bare Ru(0001), reaction Ru(tmm)(CO)3 → C7H5O3Ru* + H* (by C-H scission; Ru(tmm)(CO)3 = tricarbonyl(trimethylenemethane)ruthenium) at a full inhibitor layer of methanethiol (bound by MeSH → CH3S* + ½ H2; 6.3 per nm²), less one molecule per cell,, 1.57 nm² cell; r2SCAN+rVV10 (remark: not checked against measurements; other bonds change too; the inhibitors move aside, over an unknown barrier); reaction energy (from the separated reactants to the adsorbed products) -0.66 eV